Computed values

amorphous-phase InGaZnO4, 11 non-hydroxyl O atoms (those within 4 Å of the defect) at interstitial H (charge +1; as a hydroxyl; nearest metals Zn at 2.3 Å, In at 2.5 Å, Zn at 2.6 Å, Ga at 2.6 Å and Zn at 2.8 Å) | DFT-r2SCAN (remark: not checked against measurements; a learned potential made the glass; without the cell's charged background, about 0.2 eV higher per unit of positive charge) | average initial-state O 1s core-level binding energy shift relative to the same atoms in the defect-free structure 0.11 eV
amorphous oxide with a metal composition of In:Ga:Zn = 3:1:2, 14 O atoms (those within 4 Å of the defect) at an O vacancy (charge 0; the missing O was bonded to 1 In and 3 Zn; nearest metals In at 1.7 Å, Zn at 2.0 Å, Zn at 2.3 Å, Zn at 2.5 Å and Zn at 3.4 Å) | DFT-r2SCAN (remark: not checked against measurements; a learned potential made the glass; it may ionize in a larger cell) | average initial-state O 1s core-level binding energy shift relative to the same atoms in the defect-free structure 0.11 eV
amorphous-phase Ga2O3, 108 O atoms, defect-free, quenched sample 1 | DFT-r2SCAN (remark: not checked against measurements; a learned potential made the glass) | initial-state O 1s core-electron binding energy (CEBE) relative to the mean of all O atoms, averaged across the 98 with bonds to 3 Ga 0.00 eV | initial-state O 1s core-electron binding energy (CEBE) relative to the mean of all O atoms, averaged across the 9 with bonds to 4 Ga 0.06 eV
amorphous oxide with a metal composition of In:Ga:Zn = 2:1:1, 11 O atoms (those within 4 Å of the defect) at an O vacancy (charge 0; the missing O was bonded to 1 In and 2 Ga; nearest metals Ga at 1.6 Å, Ga at 1.6 Å, In at 2.1 Å, Zn at 3.2 Å and In at 3.2 Å) | DFT-r2SCAN (remark: not checked against measurements; a learned potential made the glass) | average initial-state O 1s core-level binding energy shift relative to the same atoms in the defect-free structure 0.01 eV
amorphous oxide with a metal composition of In:Ga:Zn = 3:1:1, 11 non-hydroxyl O atoms (those within 4 Å of the defect) at interstitial H (charge +1; as a hydroxyl; nearest metals In at 2.6 Å, In at 2.7 Å, In at 2.8 Å, Ga at 2.8 Å and In at 3.0 Å) | DFT-r2SCAN (remark: not checked against measurements; a learned potential made the glass; without the cell's charged background, about 0.2 eV higher per unit of positive charge) | average initial-state O 1s core-level binding energy shift relative to the same atoms in the defect-free structure 0.13 eV